Calculations on HfCu$_{2}$Si$_{2}$ (space group I4/mmm, #139) with r²SCAN yield a crystallographic density D$_{x}$ of 8.57 g cm⁻³, an E$_{compound}$ − E$_{competing}$ phases of 21 meV per atom, an energy of cohesion of 5.09 eV atom⁻¹ and a D(E$_{F}$) of 0.21 per eV per atom.

With r²SCAN, we obtain for Ac$_{2}$BrF$_{5}$ (space group P-3m1, #164) a cell volume per atom of 18.9 Å³/atom.

With r²SCAN, we obtain for Li$_{2}$SO$_{4}$ (space group Fddd, #70) an E$_{compound}$ − E$_{competing}$ phases of 41 meV per atom.

Calculations on SrSi$_{4}$O$_{9}$ (space group P-6c2, #188) (ion: Cu, by: interstitial) with the learned potential PET-MAD (on structures that it relaxed and DFT didn't) yield an energy barrier for interstitial copper migration in three dimensions from a machine-learned interatomic potential of 4.21 eV.

Calculations on Se–Ga in 8 µm of silicon, doped to 2e14 cm⁻³ with PBE plus HSE06's difference at one k-point, with HSE06 band edges yield a VBM-referenced energy of the first level of 0.905 eV and an E$_{C}$ − E$_{T}$ of the last level of 0.249 eV.

Calculations on AlInP$_{2}$ on +0%-strained GaAs (cation first) with GGA-PBEsol yield an absolute strain in the barrier layer of 0.247 %.

Calculations on the (10-10) surface of Li2Pt (space group P6/mmm) with GGA-PBE yield a surface energy σ of 0.73 J/m^2.

Calculations on DyNi2Ge2 (space group I4/mmm) with r²SCAN (remark: 4f moments left out) yield a total magnetic moment per atom of 0.00 μB per atom.